an adlayer of atomic P on Al/Ir-terminated IrAl(110), 1.02 nm² cell by r²SCAN+rVV10//rev-vdW-DF2 (remark: not checked against measurements) => mean formation energy per adsorbate (1.0 per nm², against PH3(g) and H2(g)) -1.45 eV, mean formation energy per adsorbate (3.9 per nm², against PH3(g) and H2(g)) -1.26 eV, mean formation energy per adsorbate (5.9 per nm², against PH3(g) and H2(g)) -1.19 eV, mean formation energy per adsorbate (7.8 per nm², against PH3(g) and H2(g)) -1.02 eV, mean formation energy per adsorbate (9.8 per nm², against PH3(g) and H2(g)) -0.91 eV, mean formation energy per adsorbate (11.7 per nm², against PH3(g) and H2(g)) -0.83 eV
electron-induced breakup of a free AsH(SiH3) molecule into structurally rearranged As(SiH3)⁺, a neutral hydrogen atom and 2 outgoing electrons by r²SCAN-D4//ωB97X-D3(BJ) (remark: not checked against measurements) => thermochemical threshold energy at 0 K 11.23 eV
N on O's site in amorphous In-Ga oxide (In:Ga = 1:2), charge 0, with N bonded to Ga at 1.87 Å, Ga at 1.92 Å, Ga at 2.33 Å by r²SCAN (remark: a learned potential made the glass) => Bader charge of that N -1.15 e
P substituting for Sc at the coincidence interface of Al3Sc(111) with Ti-terminated TiN(111), one solute atom per 0.87 nm², matched at 1:4 surface cells, rotated by 0°, TiN strained by -3.4% and -3.4% by RPBE (remark: the same calculation in r2SCAN missed its lab check; an idealized interface, with no sites tried inside the TiN; the conductor would break within itself first) => Rice-Wang change in the work of separation per solute atom (negative if embrittling) (solute on the Al3Sc fracture surface) 0.88 eV
the gas-phase reaction Ru(allyl)2(CO)2 + H2 → Ru(allyl)H(CO)2 + propene by ωB97M(2)//PBE0-D3(BJ) (remark: not checked against measurements) => reaction enthalpy at 298 K 48.5 kJ/mol
adsorbate-free CoSi2(111) cut to expose an intact Si-Co-Si sandwich layer, surface Co atom (bonded to H and 7 Si; 0.5 Å below the adsorbate-free surface's top heavy atom; one of 2 alike) beside reacted trisilylamine (split into H7NSi3 (on Co and Si), H (on Co) and H (on Co and Si)), surface concentration Γ = 0.91 nm⁻² by r²SCAN on r²SCAN+rVV10 geometries (remark: other products may be lower) => Bader charge of Co (ground state) -0.92 e, Bader charge of Co (with the core hole, counting its charge) -0.66 e
Cu (space group #225), Ti_Cu + O_i defect complex, supercell of 108 sites, pair distance 4.12 Å, 1 shared host neighbour, O with 6 neighbouring Cu by r²SCAN => shortest O-Cu distance 1.94 Å
reaction cyclo[CCHCHCHCH]* → cyclo[CCCHCHCH]* + H* on Mo/Si-terminated tetragonal MoSi2(110) by optB88-vdW//rev-vdW-DF2 (remark: not checked against measurements) => reaction energy (each species adsorbed separately) -0.56 eV